Task: estimate the PBEsol result for YRuAl [P-6m2, #187] (remark: without LO-TO splitting).
Answer: highest zone-center phonon frequency 346 cm-1

Task: estimate the PBEsol result for V5Sn [Cmmm] (remark: without LO-TO splitting).
Answer: highest zone-center phonon frequency 336 cm-1

Task: estimate the PBEsol result for SrCu2O4 [Pmna, #53] (remark: without LO-TO splitting).
Answer: highest zone-center phonon frequency 679 cm-1

Task: estimate the PBEsol result for SrNbNO2 [P4mm, #99] (remark: without LO-TO splitting).
Answer: highest zone-center phonon frequency 778 cm-1